Calculated properties

ZrN [No. 225], uniaxial tension along [100] superimposed on a constant hydrostatic pressure of 4 GPa, other stress components relaxed, stress and strain relative to the hydrostatic state
functional: DFT (r2SCAN)
remark: past the first instability in r2SCAN
shortest Zr–N bond length at peak stress among bonds present in the unstrained crystal: 2.24 Å
longest Zr-N distance at maximum stress among pairs that are neighbours in the undeformed lattice: 2.57 Å